First-principles data

a collision-limit estimate on ωB97M-V//PBE0-D3(BJ) gives the gas-phase reaction MoF5(OiPr) → MoF5 + OiPr (remark: not checked against measurements; unsure, as CCSD(T) disagrees) an upper bound on log10(k∞/s⁻¹) at 200 °C of -8.1, an upper bound on log10(k∞/s⁻¹) at 300 °C of -3.2 and an upper bound on log10(k∞/s⁻¹) at 400 °C of 0.2.
a collision-limit estimate on ωB97M-V//PBE0-D3(BJ) predicts that the gas-phase reaction WO2(NEt2)2 → WO2(NEt2) + NEt2 (remark: not checked against measurements) has an upper bound on log10(k∞/s⁻¹) at 200 °C of -19.0, an upper bound on log10(k∞/s⁻¹) at 300 °C of -12.0 and an upper bound on log10(k∞/s⁻¹) at 400 °C of -7.2.
a collision-limit estimate on ωB97M(2)//PBE0-D3(BJ) gives the gas-phase reaction SnCl2(AsH3) → SnCl2 + AsH3 (remark: not checked against measurements) an upper bound on log10(k∞/s⁻¹) at 200 °C of 12.9.
a collision-limit estimate on CCSD(T)//PBE0-D3(BJ) predicts that the gas-phase reaction Zr(OH)(OMe)3 → Zr(OH)(OMe)2 + OMe (remark: not checked against measurements) has an upper bound on log10(k∞/s⁻¹) at 200 °C of -33.2, an upper bound on log10(k∞/s⁻¹) at 300 °C of -24.0 and an upper bound on log10(k∞/s⁻¹) at 400 °C of -17.5.
a collision-limit estimate on PBE0-D3(BJ) predicts that the gas-phase reaction GeCl3(NMe2) → GeCl3 + NMe2 (remark: not checked against measurements) has an upper bound on log10(k∞/s⁻¹) at 200 °C of -11.6, an upper bound on log10(k∞/s⁻¹) at 300 °C of -6.2 and an upper bound on log10(k∞/s⁻¹) at 400 °C of -2.3.
a collision-limit estimate on CCSD(T)//PBE0-D3(BJ) gives the gas-phase reaction Sn(NMe2)(OH)3 → Sn(NMe2)(OH)2 + OH (remark: not checked against measurements; the program warned about an electronic state) an upper bound on log10(k∞/s⁻¹) at 200 °C of -27.1, an upper bound on log10(k∞/s⁻¹) at 300 °C of -19.2 and an upper bound on log10(k∞/s⁻¹) at 400 °C of -13.7.
a collision-limit estimate on ωB97M(2)//PBE0-D3(BJ) predicts that the gas-phase reaction Zr(MeCp)(NMe2)3 → Zr(MeCp)(NMe2)2 + NMe2 (remark: not checked against measurements) has an upper bound on log10(k∞/s⁻¹) at 200 °C of -18.8, an upper bound on log10(k∞/s⁻¹) at 300 °C of -12.1 and an upper bound on log10(k∞/s⁻¹) at 400 °C of -7.3.
a collision-limit estimate on ωB97M(2)//PBE0-D3(BJ) predicts that the gas-phase reaction Zn(C5Me5)2 → Zn(C5Me5) + C5Me5 (remark: not checked against measurements) has an upper bound on log10(k∞/s⁻¹) at 200 °C of -6.3, an upper bound on log10(k∞/s⁻¹) at 300 °C of -1.6 and an upper bound on log10(k∞/s⁻¹) at 400 °C of 1.7.
a collision-limit estimate on PBE0-D3(BJ) predicts that the gas-phase reaction TiCl3(acac) → TiCl2(acac) + Cl (acac: acetylacetonato) (remark: not checked against measurements) has an upper bound on log10(k∞/s⁻¹) at 200 °C of -14.9, an upper bound on log10(k∞/s⁻¹) at 300 °C of -9.4 and an upper bound on log10(k∞/s⁻¹) at 400 °C of -5.5.
a collision-limit estimate on PBE0-D3(BJ) gives the gas-phase reaction SiCl3(OtBu) → SiCl3 + OtBu (remark: not checked against measurements) an upper bound on log10(k∞/s⁻¹) at 200 °C of -31.7, an upper bound on log10(k∞/s⁻¹) at 300 °C of -22.7 and an upper bound on log10(k∞/s⁻¹) at 400 °C of -16.4.
a collision-limit estimate on r2SCAN-D4//PBE0-D3(BJ) predicts that the gas-phase reaction WF4(OH)2 → WF3(OH)2 + F (remark: not checked against measurements) has an upper bound on log10(k∞/s⁻¹) at 200 °C of -36.6, an upper bound on log10(k∞/s⁻¹) at 300 °C of -27.3 and an upper bound on log10(k∞/s⁻¹) at 400 °C of -20.7.
a collision-limit estimate on PBE0-D3(BJ) gives the gas-phase reaction HfCl2(OH)2 → HfCl(OH)2 + Cl (remark: not checked against measurements) an upper bound on log10(k∞/s⁻¹) at 200 °C of -39.1, an upper bound on log10(k∞/s⁻¹) at 300 °C of -29.4 and an upper bound on log10(k∞/s⁻¹) at 400 °C of -22.6.